Calculated properties

N-decorated O vacancy close to the interface of GeO2 on Ge(001), z = 0.4 Å into amorphous GeO2, with z = 0 at interface 1 by HISS (remark: one site in one model; the same calculation in HSE06 missed its lab check) → energy of the +1/-1 charge transition level above the valence-band maximum of germanium 0.16 eV
interstitial hydrogen near the interface between HfO2 and Ge(001), 2.3 Å inside the Ge at interface 2, the lower (001) face against HfO2, bonds to 2 Ge in the +1 charge state and to 1 Ge in the -1 charge state by HISS (remark: one site in one model; one charge is only metastable; its depth differs with its charge; the same calculation in HSE06 missed its lab check) → energy of the +1/-1 charge transition level above the valence-band maximum of germanium -0.08 eV, energy of the 0/-1 charge transition level above the valence-band maximum of germanium -0.75 eV